Computed values

crystal	space group	system	theory	remark	result	experiment
V₄Pd₅ intermetallic	I4/mmm	(001) slab, 7.4 Å thick film	HISS	-	electronic density of states near the Fermi level (within about 0.2 eV) 0.505 states/eV per atom	-
FePt₂Au intermetallic	R3̄m	(112̄0) slab, 5.5 Å thick film	r²SCAN	-	surface energy γ 1.80 J/m^2	-
CdGaSbSe	R3m	-	HSE	-	calculated min. direct gap 0.875 eV; hole eff. mass (directional harmonic avg.) 0.124 m0	-
Ta₂RuCN₂	Pm	-	vdW-DF	-	calculated electronic band gap 0.00 eV	-
W₅Al₂C₃ (tungsten aluminum carbide)	R3̄m	Mo_W defect (site 3 of 3), site fraction 1/20	rev-vdW-DF2	doubtful: it includes the strain energy of another functional's geometry	ΔE_sub -0.62 eV	-
MgCd3S3Se	Cm	-	GGA-PBEsol	-	enthalpy of formation -0.80 eV atom⁻¹	-
Cu2ZnSnS4	I-42m	Ti substituting for Sn, 1 in 5	HSE	-	length of lattice vector a 5.422 Å; unit-cell parameter c 10.88 Å; ⟨d⟩ from the doped site to its 4 NNs 2.288 Å; atomic volume change ΔΩ/Ω0 -0.972 %	-
LaYAgZn intermetallic	F4̄3m	-	r²SCAN	-	electronic density of states near the Fermi level (within about 0.4 eV) 0.895 states/eV per atom	-
Mg₃Al₂Pb₁₀S₁₅ (magnesium aluminum lead sulfide)	P1	near pair	PET-OMat-S (machine-learned potential)	-	binding energy Eb of the defect pair (negative for attraction) 0.114 eV	-
CaCoGa4	Cmcm	Ge substituting for Ga (4-fold site), 3.12% Ge	r²SCAN	-	electronic density of states near the Fermi level (within about 0.4 eV) 0.475 states/eV per atom	-
Si₆CSn₃Ge₂	C2	-	WC	doubtful: it includes the strain energy of another functional's geometry	enthalpy of formation 0.24 eV atom⁻¹	-
CaMgY₂Au₄ intermetallic	R3̄m	Cd_Ca defect, site fraction 1/4	N12	-	electronic density of states near the Fermi level (within about 0.4 eV) 0.558 states/eV per atom	-
Cs₂AgAuCl₄F₂	Fmmm	-	SevenNet-l3i5+D3(BJ) (machine-learned potential)	doubtful: the cell and its end members may not have kept one structure	alloy formation enthalpy from the I4/mmm parent compounds Cs₂AgAuF₆ and Cs₂AgAuCl₆ 22.30 meV atom⁻¹	-
MoCo₂Ni intermetallic	Fmmm	-	SevenNet-0 (machine-learned potential)	-	compression modulus 237 GPa	-
AlB2-type MnB₂	P6/mmm	-	DFT-LDA	-	electronic density of states near the Fermi level (within about 0.4 eV) 0.295 states/eV per atom; maximum local spin moment 2.316 Bohr magnetons	ordered moment 2.6 μB (for Mn, 77 K)
Pd₂Au₈Ag intermetallic	C2/m	(100) slab, 14.0 Å thick film	r²SCAN	doubtful	electronic density of states near the Fermi level (within about 0.2 eV) 0.332 states/eV per atom	-